DFT results

Task: estimate the r2SCAN+U ΔSCF, scaled to measurement result for LaCOB (Ca4LaO(BO3)3) (Cm) (site: Ca1).
Answer: lowest Eu²⁺ 4f–5d absorption energy 2.26 eV and photon energy of the Eu²⁺ 5d–4f luminescence 1.22 eV